Computed values

formula, symmetry, system, theory, atomic volume [A^3/atom]
sodium lithium rhodium chloride (Na2LiRhCl6), R3, [0001] axis strained uniaxially by +0.8%, r²SCAN, 23.8